Simulation summary

Compound  Symmetry  Case  Functional  Remark  Result
FeCo2  I4/mcm, #140  -  PBEsol+DMFT  -  maximum PM-phase persistent d-shell moment 1.124 μB; max. instantaneous d moment 2.045 μB; m*/m_band 2.495
MnSrSi  -  film, in (100) orientation,, ≈10-Å-thick layer, indices in the ordered crystal's lattice basis  PBEsol+DMFT  -  maximum PM-phase persistent d-shell moment 2.520 μB; max. instantaneous d moment 2.898 μB
PdMnP  P-62m, #189  -  PBEsol+DMFT  -  maximum PM-phase persistent d-shell moment 2.070 μB; max. instantaneous d moment 2.645 μB
MoTiZr3C5  Cm, #8  neutral missing C atom (site 2 of 5), 30-site supercell  PBEsol+DMFT  -  maximum PM-phase persistent d-shell moment 0.126 μB; max. instantaneous d moment 1.738 μB
rock-salt InP  Fm-3m  Ni substituting for In, 1 in 16  PBEsol+DMFT  -  maximum PM-phase persistent d-shell moment 0.048 μB; max. instantaneous d moment 1.047 μB
(10-10) MnCsBr3 surface  P6_3/mmc, #194  13.1 Å slab  PBEsol+DMFT  not the ground state  maximum PM-phase persistent d-shell moment 4.868 μB; max. instantaneous d moment 4.881 μB
WNbS3Se  P1, #1  -  PBEsol+DMFT  -  maximum PM-phase persistent d-shell moment 0.134 μB; max. instantaneous d moment 1.685 μB; m*/m_band 1.055
hexagonal MoTe2  -  Li substitutional on Mo, site fraction 1/8  PBEsol+DMFT  -  maximum PM-phase persistent d-shell moment 0.567 μB; max. instantaneous d moment 1.857 μB
PdMg2O4  Cmmm, #65  S substitutional on O (4-fold site), dopant: S, 12.5%  PBEsol+DMFT  -  maximum PM-phase persistent d-shell moment 0.036 μB; max. instantaneous d moment 1.096 μB
Pt2MoW  P4/mmm, #123  Zn substitutional on Pt, site fraction 1/16  PBEsol+DMFT  -  maximum PM-phase persistent d-shell moment 0.142 μB; max. instantaneous d moment 1.744 μB
AlCo2  Cmmm, #65  -  PBEsol+DMFT  -  maximum PM-phase persistent d-shell moment 1.509 μB; max. instantaneous d moment 1.833 μB; m*/m_band 3.548
(001) VTiGe surface  I4/mmm, #139  13.8 Å slab  PBEsol+DMFT  -  maximum PM-phase persistent d-shell moment 0.380 μB; max. instantaneous d moment 1.841 μB; m*/m_band 1.314
Ru2VSi  P4/mmm, #123  Mo substitutional on vanadium, site fraction 1/8  PBEsol+DMFT  -  maximum PM-phase persistent d-shell moment 0.617 μB; max. instantaneous d moment 1.893 μB
NbWCo4  F-43m  -  PBEsol+DMFT  -  maximum PM-phase persistent d-shell moment 0.324 μB; max. instantaneous d moment 1.744 μB; m*/m_band 1.419
Fe2LaAsN  Cmcm, #63  -  PBEsol+DMFT  -  maximum PM-phase persistent d-shell moment 0.592 μB; max. instantaneous d moment 1.942 μB; m*/m_band 1.737
Cr2HgSe4  Fd-3m, #227  neutral missing Se atom, 28-site supercell  PBEsol+DMFT  -  maximum PM-phase persistent d-shell moment 3.377 μB; max. instantaneous d moment 3.580 μB